{"compound": "CsSb3Te2", "space_group": "Cm", "method": "an optimally tuned hybrid (PBE-based)", "tuned share of exact exchange at short range [%]": 21.5, "spread of the Wannier function that it's tuned on [Å²]": 5.06}
{"compound": "Al2BiYSe6", "space_group": "Pm", "method": "an optimally tuned hybrid (PBE-based)", "tuned share of exact exchange at short range [%]": 27.3, "spread of the Wannier function that it's tuned on [Å²]": 2.64}